crystal  space group  functional  high-frequency relative permittivity  lowest zone-center optical phonon frequency [cm^-1]  highest zone-centre vibrational frequency including the LO shift [cm^-1]
Ge$_{2}$TeO$_{6}$  P-31m, trigonal  r2SCAN  5.85  -144  703